Simulation summary

formula  space group  case  functional  remark  magnetic moment [Bohr magnetons per atom]  observed
Na2SrCoO4  I-4  -  r²SCAN  -  0.38  -
Co8In  I4/mmm  (001) face, t_film = 5.3 Å  HSE06  doubtful: the cells may be in different spin or electronic states, so their differences needn't come from the stated change  1.67  -
NiSbO4  I41md  -  HSE06  -  0.17  -
RuFeIrSi  F-43m  (110) face, t_film = 4.2 Å  r2SCAN+rVV10  -  1.12  -
Co4NiCu  P3m1  -  vdW-DF  -  1.16  -
Cs4RuO4  I4/m  (001) surface, 5.9 Å film  HSE06  not the ground state  0.22  -
SnMoO4  I4_1md  -  HSE06  not the ground state  0.33  -
Fe2NiTe2  Ibam  nanosheet, 1-layer slab  r2SCAN+rVV10  -  1.41  -
Co2PtAl3  -  thin film exposing the (110) face, thickness ≈ 8 Å, indices referred to the ordered cell  HISS  -  0.45  -
Ce4Cu4O4TeS3  I4mm  -  SOGGA  -  0.25  -
Pd7Cu5  -  (100) film, about 7 Å thick ({10-10} on the underlying hexagonal axes), with Ni for the outermost Cu  PBEsol  -  0.17  -
Y2CoSi2  C2/m  -  r²SCAN  -  0.27  -
GdCd3  P6_3/mmc  (0001) face, t_film = 4.9 Å  r²SCAN  -  2.08  -
NaVF4  P2_1/c  -  r²SCAN  -  0.33  -
Co2Ni3  I4/mmm  -  PBEsol  -  1.06  -
IrCo5  P-62m  (10-10) surface, 11.3 Å film  PBEsol  -  1.51  -
CoAlF6  R-3  -  PBEsol  -  0.50  -
FeAl6Si2  P-62m  (10-10) face, t_film = 5.8 Å  r²SCAN  -  0.21  -
CoPt3Cu4  P-1  -  r2SCAN+rVV10  -  0.27  -
FeCo3Ge  Cmcm  -  r2SCAN+rVV10  -  1.52  -
CoPd  P-6m2  -  TPSS  -  1.10  CoPd (Fm-3m): saturation moment per atom 1.16 μB (extrapolated to 0 K and infinite field, magnetic induction)
Pt8Ni  I4/mmm  (100) face, t_film = 8.2 Å  PBEsol  doubtful  0.21  -
TiVO4  C222_1  (110) face, t_film = 13.8 Å  HSE06  -  0.17  -
Ru3Co3Ni2Al4  P2/m  (100) face, t_film = 6.1 Å  HISS  -  0.69  -